Computed values

Compound & System & Theory & Remark & O 1s BE shift (initial state only) vs. mean O BE of the defect-free film [eV] & Initial-state contribution to the O 1s binding energy shift, referenced to the same atom with no defect present [eV] \\
\hline
amorphous multicomponent oxide with In, Ga and Zn cations in a mole ratio of 1:3:6 & O atom (neighbours Ga at 1.85 Å (which has 4 O), Zn at 1.93 Å (4 O), Zn at 1.96 Å (4 O); 2.81 Å from the defect) at interstitial H (charge -1; as H on metal; nearest metals Ga at 1.6 Å, Ga at 2.3 Å, Zn at 2.6 Å, Zn at 3.1 Å and Zn at 3.3 Å) & r²SCAN & not checked against measurements; a learned potential made the glass; usually not the lowest form at this charge; without the cell's charged background, about 0.2 eV higher per unit of positive charge; with the core hole its sign may differ & -0.10 & -0.50 \\
non-crystalline InGaZnO$_{4}$ formed by cooling at 270 kelvin per picosecond & O atom (of a hydroxyl; neighbours In at 2.18 Å (which has 5 O), In at 2.20 Å (5 O), Zn at 2.45 Å (4 O); H at 0.990 Å; 0.99 Å from the defect) at an O vacancy holding two H (charge +2; as one H on metal and a hydroxyl; the missing O was bonded to 2 In and 2 Ga; nearest metals Ga at 1.8 Å, In at 2.0 Å, Ga at 2.4 Å, In at 2.6 Å and In at 3.7 Å) & r²SCAN & not checked against measurements; a learned potential made the glass; without the cell's charged background, about 0.2 eV higher per unit of positive charge; with the core hole its sign may differ & 0.98 & 1.49 \\
amorphous multicomponent oxide with In, Ga and Zn cations in a mole ratio of 1:2:1 & O atom (bonded to 1 In, 2 Ga and 1 Zn; 2.80 Å from the defect) at interstitial H (charge -1; as H on metal; nearest metals Ga at 1.6 Å, Zn at 2.1 Å, Ga at 2.7 Å, Ga at 3.1 Å and Ga at 3.2 Å) & r²SCAN & not checked against measurements; a learned potential made the glass; usually not the lowest form at this charge; includes a lasting rearrangement of the glass; without the cell's charged background, about 0.2 eV higher per unit of positive charge; with the core hole its sign may differ & 0.02 & -0.13 \\
amorphous In-Ga-Zn oxide (In:Ga:Zn = 2:1:2) & O atom (bonded to 2 In, 1 Ga and 1 Zn; 3.40 Å from the defect) at interstitial H (charge -1; as a hydroxyl; nearest metals Ga at 2.3 Å, In at 2.4 Å, Zn at 2.7 Å, In at 2.7 Å and Zn at 2.8 Å) & r²SCAN & not checked against measurements; a learned potential made the glass; it may ionize in a larger cell; metals trap two of the electrons, and in HSE06 such forms are almost never as stable as charge +1; without the cell's charged background, about 0.2 eV higher per unit of positive charge; with the core hole its sign may differ & 0.04 & -0.05 \\